Calculations on ZrMoP [P-62m, No. 189] (structure optimized with r2SCAN) with HSE06 + Boltzmann transport with a constant mean free path (remark: not checked against measurements) yield a transverse orbital magnetoresistance Δρ/ρ (averaged over three axes, with field times mean free path at 100 T nm) of 2.8 %, a transverse orbital magnetoresistance Δρ/ρ (averaged over three axes, with field times mean free path at 1000 T nm) of 72 %, a longitudinal orbital magnetoresistance Δρ/ρ (averaged over three axes, with field times mean free path at 100 T nm) of 1.7 % and a longitudinal orbital magnetoresistance Δρ/ρ (averaged over three axes, with field times mean free path at 1000 T nm) of 33 %.

Calculations on the reaction CHOH* → HCO* + H* on Rh(211) with harmonic transition-state theory on rev-vdW-DF2 (remark: this method missed its lab check on barriers) yield a log10 of the forward rate constant in s⁻¹ (200 °C) of 9.2, a log10 of the forward rate constant in s⁻¹ (300 °C) of 10.0, a log10 of the forward rate constant in s⁻¹ (400 °C) of 10.6 and a log10 of the backward rate constant in s⁻¹ (300 °C, per site at unit coverages) of 6.4.

Calculations on a single gas-phase pair of neutral K and Nb atoms (lowest-lying state found, measured from the free-atom dissociation limit) with scalar-relativistic CCSD(T) (remark: not checked against measurements) yield an interaction energy (1.4 Å apart) of 26.87 eV, an interaction energy (1.5 Å apart) of 18.20 eV, an interaction energy (1.6 Å apart) of 12.24 eV and an interaction energy (1.8 Å apart) of 5.409 eV.

Calculations on PrAlO3 [R-3c, No. 167] with r²SCAN+rVV10 with PBEsol's Born charges and ε∞ yield a static dielectric constant (at 0 K) of 23.

With r²SCAN, we obtain for Mo [Im-3m] (under a constant hydrostatic pressure of 4 GPa, in shear on (112) along [-1-11], other stresses relaxed, stress and strain counted from the hydrostatic state) a true shear stress (at 1.4% shear strain) of 1.98 GPa, a true shear stress (at 3.5% shear strain) of 5.01 GPa, a true shear stress (at 7% shear strain) of 9.64 GPa, a true shear stress (at 10.5% shear strain) of 13.5 GPa, a true shear stress (at 14% shear strain) of 16.1 GPa and a true shear stress (at 17.5% shear strain) of 17.1 GPa.

With r²SCAN+rVV10, we obtain for a free-standing (111) slab of polar orthorhombic (Pca21) Hf0.5Zr0.5O2 with 5 cation layers (polar axis c, Hf and Zr in alternate planes, at -3% biaxial strain, bare, faces named by its polarization as cut) (remark: not checked against measurements; the film left that phase as it relaxed, and what it became depends on the search) an effective coordination number in cation layer 1 (counted from the polarization's positive face) of 6.5, an effective coordination number in cation layer 2 (counted from the polarization's positive face) of 7.1, an effective coordination number in cation layer 3 (counted from the polarization's positive face) of 6.9, an effective coordination number in cation layer 4 (counted from the polarization's positive face) of 6.9 and an effective coordination number in cation layer 5 (counted from the polarization's positive face) of 6.2.

With GGA-PBEsol, we obtain for the band of the bend of SiH bonded to Ru and three Si (the higher in wavenumber of 2 such; one mode per cell) at the reacting site after the step Si-H* + RuCp2 → Si-Ru(C5H5)* + CpH on H-passivated Si(100)-2×1 surface made up of H–Si–Si–H dimers (computational cell 1.2 nm² in area) (remark: not checked against measurements; the product may have lower forms; rough, from few k-points) an infrared intensity (per cell, summed over both in-plane directions) of 560 km/mol.

With r²SCAN, we obtain for an O atom (bonded to 2 In and 1 Ga; 3.66 Å from the defect) at an O vacancy holding two H (charge +2; as one H on metal and a hydroxyl; the missing O was bonded to 2 In and 1 Zn; nearest metals In at 2.1 Å, Zn at 2.1 Å, In at 2.2 Å, Ga at 2.9 Å and Zn at 3.4 Å) in melt-quenched amorphous InGaZnO4 (quench rate 3 K/ps) (remark: not checked against measurements; a learned potential made the glass; without the cell's charged background, about 0.2 eV higher per unit of positive charge; with the core hole its sign may differ) an initial-state O 1s binding-energy shift (relative to its element's mean in the defect-free film) of 0.03 eV and an initial-state O 1s binding-energy shift (relative to the same atom without the defect) of 0.21 eV.

Calculations on the reaction H2O(g) → OH* + H* (dissociative adsorption) at neighbouring atoms of two dimers in one row (bare Ge and bare Ge) on clean Si(001)-(2×1) surface (slab model with a 2.36 nm² lateral cell) with r²SCAN+rVV10 (remark: the adsorbed state is at another site) yield a zero-point correction to the activation barrier (from the adsorbed state) of -0.17 eV and a zero-point correction to the adsorption energy before reaction of 0.11 eV.

Calculations on AlHMe2 adsorbed on a free monolayer of MoS2 (molecularly adsorbed at 0.72 per nm²) with r²SCAN+rVV10 yield a shortest bond from adsorbate Al to surface S of 2.63 Å, a largest change in Al-C bond length on adsorption of 0.012 Å and a largest change in Al-H bond length on adsorption of 0.010 Å.

With ωB97M-V/SMD//B3LYP-D4, we obtain for the process H2O2 + GeH2(OH)(SiH3) → H2O + GeH(OH)2(SiH3) in the aqueous phase (non-ionized species at 1 mol·L⁻¹ in pure water, solvent not modeled explicitly) (remark: checked against only a few measurements) a Gibbs energy of reaction at 25 °C of -375.3 kJ/mol and an electronic energy of reaction of -392.7 kJ/mol.

With ωB97M-V//ωB97X-D3(BJ), we obtain for the gas-phase proton-transfer reaction SiH2Cl2 + CH3CH(CH3)OH → SiH2ClOCH(CH3)2 + HCl a reaction enthalpy at 298 K of -17.8 kJ/mol, a Gibbs energy of reaction at 100 °C and 1 bar of -8.5 kJ/mol, a Gibbs energy of reaction at 200 °C and 1 bar of -5.4 kJ/mol, a Gibbs energy of reaction at 300 °C and 1 bar of -2.3 kJ/mol and a Gibbs energy of reaction at 400 °C and 1 bar of 0.9 kJ/mol.

Calculations on a short-circuited Mo(110)/Hf0.5Zr0.5O2(001)/Mo(110) capacitor with a polar Pca2_1 film (monodomain layer 8 cation planes thick, ordered cation sublattice, abrupt junctions, bcc Mo strained to be commensurate with the layer, P measured from cubic fluorite, F-rich upper interface (1/2 extra per outermost cation), polarized away from it) with TASK on r²SCAN+rVV10 geometries (remark: not checked against measurements) yield a shift of the top interface's electron barrier from the stoichiometric interface's of -0.23 eV.

Calculations on gaseous SiH3Me (name: methylsilane) with ωB97M-V//ωB97X-D3(BJ) yield a change in the cation's energy on relaxing from the neutral's geometry of -1.16 eV.

Calculations on In4PbBi3 [I4/mcm, No. 140] (structure optimized with r2SCAN) with LAK + Boltzmann transport with a constant mean free path (remark: the same calculation in r2SCAN missed its lab check; without dispersion, so weakly bound layers or chains may lie too far apart; so anisotropic that a polycrystal's value can lie far from the mean) yield an apparent carrier density from the size of the mean Hall coefficient at 295 K of 0.578 ×10²² cm⁻³ and a Hall mobility at 295 K per nm of mean free path of 4.66 cm²/(V s).

Calculations on wz-Al0.75Sc0.25N with a cation-site La concentration of 2.08% (fully relaxed, single Al35Sc12LaN48 SQS) with DFT-LDA yield a static permittivity perpendicular to c (at fixed strain) of 9.89 and a static permittivity along c (at fixed strain) of 13.21.